Calculated properties

| crystal | space group | system | theory | remark | CBM effective mass [m_e] |
|---|---|---|---|---|---|
| AlNbO4 | P21/c | pressure: 6 GPa | PW91 | doubtful | 1.13 |
| Ge4SSe3 | Pm | -1% isotropic strain within the (001) plane | rev-vdW-DF2 | - | 0.22 |
| InScN2 | C2/m | - | PBE | - | 0.16 |
| wurtzite MgSe | P63mc | +5.4% shear strain between [0001] and [11-20] | LDA | - | 0.17 |